Within r²SCAN-D4//rev-vdW-DF2, the crystal of Ga2(C3H7S)6 (C3H7S, SMILES CC(C)[S-]) (molecular crystal, space group P-1, Z = 1 per primitive cell, hypothetical packing taken from the Al analogue, ordered model of a disordered crystal) (remark: the same calculation in rev-vdW-DF2 missed its lab check on differences between like compounds; melting and decomposition are ignored; this method overstates metal-organics' vapor pressures, on average over tenfold) is found to have a decimal logarithm of the saturated vapour pressure in Pa at 25 °C of -4.3, a decimal logarithm of the saturated vapour pressure in Pa at 125 °C of 1.7, a decimal logarithm of the saturated vapour pressure in Pa at 175 °C of 3.7, a decimal logarithm of the saturated vapour pressure in Pa at 225 °C of 5.3 and a sublimation temperature at 1 Torr vapor pressure of 407 K.

Interstitial F in NbB2 (space group P6/mmm) (most stable site, F next to 1 B, F taken from HF with release of H2) was studied in r²SCAN (remark: not checked against measurements; the real crystal is probably full of vacancies, unlike this ideal one), where its solution energy without ZPE correction equals 6.12 eV and its ZPE-corrected solution energy equals 6.09 eV.